Computed values

We ran harmonic transition-state theory on r2SCAN+rVV10//rev-vdW-DF2 on the decomposition of surface-bound CCCCC to surface-bound CCC and C2 on silicon-terminated tetragonal WSi2(112) (remark: the same calculation in rev-vdW-DF2 missed its lab check on barriers; the surface itself rearranges) and found that its log10 of the forward rate constant in s⁻¹ (200 °C) is -8.7, its log10 of the forward rate constant in s⁻¹ (300 °C) is -4.8, its log10 of the forward rate constant in s⁻¹ (400 °C) is -2.0 and its log10 of the backward rate constant in s⁻¹ (300 °C, per site at unit coverages) is 0.3.
We ran harmonic transition-state theory on RPBE//rev-vdW-DF2 on splitting of chemisorbed SiBr2Cl into adsorbed SiBr2 and a chlorine adatom on Si-terminated TaSi2(10-12) and found that its log10 of the forward rate constant in s⁻¹ (200 °C) is 12.1, its log10 of the forward rate constant in s⁻¹ (300 °C) is 12.2, its log10 of the forward rate constant in s⁻¹ (400 °C) is 12.2 and its log10 of the backward rate constant in s⁻¹ (300 °C, per site at unit coverages) is 11.2.
When the gas-phase reaction Al(CH3)3 + Si(NH2)4 → Al(NHSi(NH2)3)(CH3)2 + CH4 (second reactant: a molecular model of an amino group; surface modeled: silicon nitride) is calculated with transition-state theory with Eckart tunneling on ωB97M-V//ωB97X-D3(BJ) (remark: not checked against measurements), the log10 of the rate constant in cm³ molecule⁻¹ s⁻¹ (100 °C, high-pressure limit) is -16.6, the log10 of the rate constant in cm³ molecule⁻¹ s⁻¹ (200 °C, high-pressure limit) is -16.2, the log10 of the rate constant in cm³ molecule⁻¹ s⁻¹ (300 °C, high-pressure limit) is -15.9 and the log10 of the rate constant in cm³ molecule⁻¹ s⁻¹ (400 °C, high-pressure limit) is -15.6.
We ran ωB97M-V/SMD//B3LYP-D4 on the aqueous cleavage of the Zr-O bond of Zr(OH)3-OZr(OH)3 (a cluster model of ZrO2) by NH3 (3 further explicit waters, etchant at 1 mol/L, a path on which the metal first binds the new group) (remark: this method missed its lab check; the metal has fewer neighbors than in many solids, so may react far more easily than its film; the metal may hold too few waters; ωB97M-V's barriers on metals are below measured ones; forms with a further bridge, which can be much lower, were left out) and found that its Gibbs energy barrier at 25 °C (largest rise from the reactants or any minimum reached first) is 66.0 kJ/mol and its log10 of the Eyring rate per bond in s⁻¹ (25 °C, 1 mol/L of etchant) is 1.2.